Computed values

formula  space group  case  theory  remark  result
SrCd₃O₄  Cmmm  -  DFT-r2SCAN  -  electrons per atom (filled shells, Cd 4d) 9.9; band centre from the valence band top (filled shells, Cd 4d) -6.71 eV; electrons per atom (filled shells, O 2p) 5.3; band centre from the valence band top (filled shells, O 2p) -1.75 eV
Y5RuAg4  P4/mmm  -  DFT-r2SCAN  -  interband ε2 (3 eV) 6.8; interband ε2 (5 eV) 7.0
KRa₂Cr₂F₁₁  I4/mmm  -  r2SCAN+U  -  hole mass (in the ab plane) 37 m_e
Ni15ZnSi4  P4/mmm  -  DFT-r2SCAN  -  states at the Fermi level 0.54 per eV per atom
CuAl₂  Pnma  -  DFT-r2SCAN  -  colour CIELAB (L*) 88; colour CIELAB (a*) 1; colour CIELAB (b*) -2; colour CIELAB (C*) 3
Ti₆VGa  Amm2  -  DFT-r2SCAN  -  volume 16.8 Å³/atom
Ca₂Pt₆Sb  C2/m  -  DFT-r2SCAN  -  volume 19.0 Å³/atom
Ba₂Au₄Sn₃Bi  P4̄m2  -  DFT-r2SCAN  -  width of hyperbolic range 0.00 eV; mean interband ε2 from 800 to 2500 nm 33
Rb2Na2OsO6  C2/m  189Os Mössbauer spectrum  DFT-r2SCAN  -  isomer shift against a source of ¹⁸⁹Ir (Os) -2.78 mm/s
Sb₄AsTe₇  P3̄m1  -  r2SCAN+rVV10  elastically unstable  density 6.40 g/cm³
Rh₇Sn  Fm3̄m  -  DFT-r2SCAN  -  permittivity at 633 nm (ε1) -27; permittivity at 633 nm (ε2) 25
Hf4AuGaN2  P-6m2  -  DFT-r2SCAN  -  electrons per atom (filled shells, Ga 4p) 2.2; band centre from the Fermi level (filled shells, Ga 4p) -2.68 eV; electrons per atom (filled shells, N 2p) 4.0; band centre from the Fermi level (filled shells, N 2p) -5.75 eV
Ni₂SnTe₂  P6₃/mmc  -  r2SCAN+rVV10  -  calculated band gap 0.00 eV
ordered RbIn₀.₅Ga₀.₅Br₃  Fm3̄m  -  r2SCAN+SOC  -  r2SCAN gap with the coupling 0.90 eV
La2Ni4Ge3As  P4mm  -  DFT-r2SCAN  -  unscreened plasma energy of free electrons 4.20 eV; least unscreened plasma energy over polarisations 3.83 eV; lowest plasmon 14.91 eV; sunlight absorbed by an opaque piece 48 %; daylight through a 10 nm film 35 %; width of hyperbolic range 0.00 eV
CaBi₂ZrO₆  R3  -  DFT-r2SCAN  -  shear modulus 21.3 GPa; Young's modulus 57.9 GPa; Poisson ratio 0.36; density 7.09 g/cm³; hydrostatic bulk modulus 63.1 GPa; universal anisotropy index 6.0
Ba₃Al₂Bi₄  C2/c  -  r2SCAN+rVV10  -  hydrostatic bulk modulus 31.7 GPa
VCoB  Cmcm  -  DFT-r2SCAN  -  reflectance (450 nm) 53 %; reflectance (550 nm) 53 %; reflectance (633 nm) 54 %; reflectance (650 nm) 54 %
Pt₅AuZn₄  P4/mmm  -  DFT-r2SCAN  -  unscreened plasma energy of free electrons 7.09 eV; least unscreened plasma energy over polarisations 6.93 eV; plasmonic quality −ε1/ε2 at 633 nm 0.42; sunlight absorbed by an opaque piece 33 %; daylight through a 10 nm film 28 %; width of hyperbolic range 0.00 eV
Ag₃CuS₂  R3̄m  -  r2SCAN+rVV10  -  field gradient Vzz (S) -3.40 ×10²¹ V/m²; field gradient's asymmetry (S) 0.00; quadrupole coupling size (S) 5.71 MHz; highest NQR line (S) 2.86 MHz
VFe4Ir15  P4/mmm  -  DFT-r2SCAN  -  nearest neighbours (Fe–Ir) 2.67 Å; nearest neighbours (Ir–Ir) 2.67 Å; nearest neighbours (V–Ir) 2.67 Å
C5H12F5N2P  Cc  -  r2SCAN+rVV10  -  electron density of states mass 8.3 m_e; effective density of conduction states at 300 K 6e+20 per cm³; distance to the next conduction band 0.05 eV; hole mass 7.3 m_e; hole density of states mass 6.4 m_e; effective density of valence states at 300 K 4e+20 per cm³
Y2MgGa  P4/mmm  -  DFT-r2SCAN  -  unscreened plasma energy of free electrons 2.97 eV; lowest plasmon 12.71 eV; plasmonic quality −ε1/ε2 at 633 nm 0.20; sunlight absorbed by an opaque piece 42 %; daylight through a 10 nm film 26 %; width of hyperbolic range 0.00 eV
La₂NiRhZn₄  Amm2  -  DFT-r2SCAN  -  states at the Fermi level per eV per atom of its element (La 5d) 0.71; states at the Fermi level per eV per atom of its element (La 4f) 0.11; states at the Fermi level per eV per atom of its element (Ni 3d) 0.34; states at the Fermi level per eV per atom of its element (Rh 4d) 0.31; states at the Fermi level per eV per atom of its element (Zn 3d) 0.009